First-principles data

- monoclinic HfO2 in P2_1/c, No. 14, N_O–Sn_Hf, charge +2, spin 1/2, on the O site with 3 Hf at a mean 2.08 Å, about C1 symmetry, nucleus: Hf with 7 O at 2.03 to 2.25 Å, 3.08 Å from the atom with the most spin: DFT-HSE06 (remark: the isotropic part lacks core polarization) isotropic hyperfine coupling constant of ¹⁷⁷Hf 25.7 MHz, dipolar ¹⁷⁷Hf hyperfine coupling constant T (A∥ = a_iso + 2T) 2.66 MHz
- non-crystalline In-Zn oxide of metal composition In:Zn = 2:1, O atom (bonded to 3 In and 1 Zn; 3.83 Å from the defect) at an O vacancy holding one H (charge -1; as H on metal; the missing O was bonded to 3 In and 1 Zn; nearest metals In at 1.9 Å, In at 2.1 Å, In at 2.6 Å, Zn at 2.7 Å and In at 2.9 Å): HSE06 on r²SCAN geometries (remark: such values missed their lab check; a learned potential made the glass; it may ionize in a larger cell; metals trap two of the electrons, and in HSE06 such forms are almost never as stable as charge +1) electric quadrupole coupling constant C_Q of the O-17 nucleus 2.46 MHz